DFT results

Calculations on Sc(Hf) in HfVCo₄ (F4̄3m) (substituted fraction x = 1/4) with HSE06 hybrid DFT (remark: doubtful: it includes the strain energy of another functional's geometry) yield a substitution energy E_sub of 0.65 eV. Calculations on Hg(Ga) in TlSe-type InGaSe₂ (substituted fraction x = 1/8) with DFT (PBEsol) yield a substitution energy E_sub of 1.39 eV. Calculations on Cd(Nb) in Ba₂LaNbO₆ (C2/m) (substituted fraction x = 1/4) with SG4 yield a substitution energy E_sub of 10.78 eV. With OFR2, we obtain for Ga(Sn) (site 1 of 2) in Sn₂GeSi₁₁ (Cm) (substituted fraction x = 1/6) (remark: doubtful: it includes the strain energy of another functional's geometry) a substitution energy E_sub of -0.41 eV. With DFT-LDA, we obtain for N(As) in B₄PAsSb₂ (Pmm2) (substituted fraction x = 1/8) (remark: doubtful: it includes the strain energy of another functional's geometry) a substitution energy E_sub of 1.14 eV. Calculations on In(Zn) (6-fold site) in SrZn₅ (P6/mmm) (substituted fraction x = 1/30) with WC (remark: doubtful: it includes the strain energy of another functional's geometry) yield a substitution energy E_sub of 0.36 eV. Calculations on Pb(Sn) in SrLa₂Sn₂ (P4/mbm) (substituted fraction x = 1/12) with MACE-MPA-0 (machine-learned potential) yield a substitution energy E_sub of 0.35 eV. Calculations on Lu(Ho) in HoNi₄Au (F4̄3m) (substituted fraction x = 1/4) with DFT (PBEsol) yield a substitution energy E_sub of -0.35 eV. Calculations on P(N) in CrWCN (P3m1) (substituted fraction x = 1/9) with rMS-RPBEl (remark: doubtful: it includes the strain energy of another functional's geometry) yield a substitution energy E_sub of 1.30 eV. Calculations on Zr(Ta) (site 1 of 2) in LaYTa₂O₈ (C2) (substituted fraction x = 1/4) with MACE-MPA-0 (machine-learned potential) yield a substitution energy E_sub of 0.69 eV. Calculations on P(S) in KScS₂ (R3̄m) (substituted fraction x = 1/14) with HSE06 hybrid DFT yield a substitution energy E_sub of 3.39 eV. With GAM, we obtain for Cd(Mg) in MgMoRh₂ (P4/mmm) (substituted fraction x = 1/8) a substitution energy E_sub of 0.54 eV.